DFT results

In2MnO6Sn [R3], (10-10) in-plane biaxial strain of +1.5%
functional: DFT-PBEsol
density of states within about 0.2 eV of the Fermi level: 0.209 states/eV per atom
spin polarisation near the Fermi level: 93.27 %
largest spin moment on one atom: 4.361 μB
energy relative to the unstrained cell: 3.223 meV/atom
mean in-plane stress, positive in tension: 3.070 GPa